rev-vdW-DF2 gives the dissociation of adsorbed SiH3F into adsorbed SiH2F and H on the Ni/Si-terminated NiSi(111) surface (remark: this method missed its lab check; no saddle was found on the path) an energy of the proposed path's top above the adsorbed reactant of 0.14 eV and an energy of the proposed path's top relative to the gas-phase reactant of -0.17 eV.

HSE06 gives a Mo(i) center in ordered PbZr0.5Ti0.5O3 (space group R3m, no. 160) (remark: a lower state may be missing; less sure for a partly filled d or f shell; the host's gap is unsure; this method missed its lab check) a transition level above valence band (+4/+3) of 1.97 eV, a transition level below conduction band (+4/+3) of 1.96 eV, a transition level above valence band (+3/+2) of 2.53 eV, a transition level below conduction band (+3/+2) of 1.40 eV, a transition level above valence band (+2/+1) of 2.78 eV and a transition level below conduction band (+2/+1) of 1.15 eV.

r2SCAN predicts that titanium nitride (TiN) (space group Fm-3m, no. 225) (constant hydrostatic P = 4 GPa, tension ∥ [111], other σ_ij relaxed, σ and ε referenced to the state under P alone) has a volume change (at 1% tensile strain) of 0.5 %, a volume change (at 2.5% tensile strain) of 1.3 %, a volume change (at 5% tensile strain) of 2.6 %, a volume change (at 7.5% tensile strain) of 4.0 %, a volume change (at 10% tensile strain) of 5.5 % and a volume change (at 12.5% tensile strain) of 7.0 %.

r2SCAN predicts that Sr-doped polar orthorhombic HfO2 (Pca2₁) with Sr on 3.12% of cation sites and charge-compensating vacancies on 1.56% of O sites (film orientation (111), -1% biaxial strain, Hf31SrO63 simulation cell, one quasi-random structure) (remark: not checked against measurements) has a mean static permittivity (at fixed strain) of 21.1, a static permittivity normal to the film (at fixed strain) of 22.3, a mean optical permittivity of 4.66, a static permittivity along the long axis a (at fixed strain) of 18.9, a static permittivity along b (at fixed strain) of 22.2 and a static permittivity along the polar axis c (at fixed strain) of 22.1.

r²SCAN-D4//PBE0-D3(BJ) gives the gas-phase reaction InH2(hmds) → InH + SiMe3(NHSiMe3) (hmds: bis(trimethylsilyl)amido) (remark: not checked against measurements) an activation enthalpy at 298 K (one step) of 165.5 kJ/mol.

HSE06 predicts that H_i near the m-HfO2(001)/a-SiO2 interface (host a-SiO2, depth from interface 1: 1.5 Å, bonded neighbors: 1 O at q = +1, 1 Si at q = -1) (remark: one site in one model) has a net spin moment (charge state -1) of 0.00 μB, a length of the H atom's shortest bond, to Si (charge state -1) of 1.463 Å and an intrinsic atomic orbital (IAO) charge of the H atom (charge state -1) of -0.20 e.

DD-PBE0 predicts that one N atom replacing one O atom in amorphous In-Ga-Zn oxide (In:Ga:Zn atomic ratio 3:1:1) (3-fold O site, pre-defect distances 1.85/1.95 Å to Ga and 2.16 Å to In) (remark: a learned potential made the glass; not checked against measurements, and a related check on crystals missed; a single hole may be bound too weakly; one site in one model) has a transition level below conduction band (+1/0) of 0.31 eV, a transition level below conduction band (0/-1) of 0.09 eV, a transition level above valence band (+1/0) of 2.47 eV and a transition level above valence band (0/-1) of 2.70 eV.

HSE06 predicts that amorphous gallium zinc oxide (2:1 Ga:Zn) with one O replaced by N (O site with O–Ga bonds of 1.84, 1.86 and 1.89 Å before defect formation, ε_F at the CBM, μ = ½E(N2) and ½E(O2)) (remark: a learned potential made the glass; not checked against measurements, and a related check on crystals missed; one site in one model) has a formation energy (charge +1) of 6.04 eV and a formation energy (charge -1) of 3.45 eV.

PBEsol predicts that Ba-doped polar orthorhombic HfO2 (Pca2₁) with Ba on 3.12% of cation sites and charge-compensating vacancies on 1.56% of O sites (uniform cation-plane-crossing switching path through Pbcm (oxygen crosses), (001) film, ε_biax = +1%, one quasirandom Hf31BaO63 cell) (remark: not checked against measurements) has a switching barrier of 162.4 meV per formula unit, an energy of the reversed state relative to the start, with the dopants left in place of -0.1 meV per formula unit and a spontaneous polarization (half the charge switched along c) of 66.1 μC/cm².

G0W0 from r²SCAN + r²SCAN relaxation energies predicts that an Ir(Ta) center in B-tantala (remark: spin-orbit coupling matters here, and is left out; less sure for a partly filled d or f shell; the host's gap is unsure; not converged with the cell's size; not checked against measurements) has a transition level above valence band (-1/-2) of 2.74 eV.

rev-vdW-DF2//r²SCAN+rVV10 gives the etch step *AuBr + *Br → AuBr2(g) (the Au is an adatom, and takes Br from the terrace) on Au(111) with 0.9×10¹⁴ Br/cm² on its terrace (1.16 nm² slab cell) (remark: not checked against measurements; a higher saddle may lie on the way; its electronic state is in doubt; the open-shell product is less sure) an overall barrier (largest rise from any state to a later one, desorption included) of 2.51 eV.

r²SCAN+rVV10 gives monoclinic (P21/c) ZrO2 with Gd on 6.25% of the cation sites, Ga on 6.25% of the cation sites and compensating vacancies on 3.12% of the O sites (stress-free, one quasi-random Zr28Gd2Ga2O62 cell) (remark: not checked against measurements) a shortest edge of the pseudocubic cell of 5.148 Å, a middle edge of the pseudocubic cell of 5.197 Å and a longest edge of the pseudocubic cell of 5.319 Å.